Simulation summary

Compound & Space group & Case & Method & Remark & Result \\
\hline
molybdenum rhenium telluride (MoReTe4) & No. 187 & at 3 GPa & optB86b-vdW & - & spin polarization near the Fermi level 17.65 %; largest on-site spin moment 0.416 μB \\
HfTiV2O8 & Cmm2 & +2% biaxial strain in the (010) plane, other dimensions held & DFT-r2SCAN & - & spin polarization near the Fermi level 99.96 %; largest on-site spin moment 1.303 μB; E_strain 26.68 meV/atom; average in-plane stress (σ_xx + σ_yy)/2 (tensile > 0) 11.39 GPa \\
Mo2VReS8 & P-6m2 & -1% biaxial strain in the (0001) plane & PBE+D3(BJ) & - & spin polarization near the Fermi level -5.46 %; E_strain 1.805 meV/atom; average in-plane stress (σ_xx + σ_yy)/2 (tensile > 0) -1.692 GPa \\
Fe5Co4Mn & P4/mmm & - & DFT-PBE & - & spin polarization near the Fermi level -10.19 %; largest on-site spin moment 2.786 μB \\
SnMoN2Br2 & P-6m2 & - & WC & - & spin polarization near the Fermi level 41.62 % \\
CoTi intermetallic & No. 221 & - & DFT-r2SCAN & doubtful & spin polarization near the Fermi level 65.77 % \\
YBaCuFeO5 & P4mm & -1.5% biaxial strain in the (001) plane & DFT-PBE & doubtful & spin polarization near the Fermi level -17.35 %; average in-plane stress (σ_xx + σ_yy)/2 (tensile > 0) -4.970 GPa \\
cubic SrVO3 & Pm-3m & -1.5% biaxial strain in the (110) plane & DFT (LDA) & doubtful & spin polarization near the Fermi level 6.64 %; largest on-site spin moment 0.181 μB \\
AlB2-type ErSi2 & - & uniaxial strain ∥ [0001]: -2% & DFT-PBEsol & - & spin polarization near the Fermi level -84.04 %; largest on-site spin moment 2.407 μB; stress along the uniaxial loading direction (positive for tension) -2.205 GPa \\
strontium zirconium ruthenium oxide (Sr2ZrRuO6) & No. 87 & (001) plane strained biaxially by -3% & DFT-PBEsol & - & spin polarization near the Fermi level -91.43 %; largest on-site spin moment 1.374 μB; E_strain 25.66 meV/atom; average in-plane stress (σ_xx + σ_yy)/2 (tensile > 0) -10.63 GPa \\
Li4NbCu3O8 & C2/m & +3% biaxial strain in the (001) plane & DFT-PBEsol & - & spin polarization near the Fermi level -0.09 %; average in-plane stress (σ_xx + σ_yy)/2 (tensile > 0) 6.136 GPa \\
tantalum vanadium niobium sulfide (TaVNb2S8) & - & 2D form, biaxially strained in plane by -2.4% & DFT-PBE & doubtful & spin polarization near the Fermi level 25.81 %; E_strain 11.78 meV/atom \\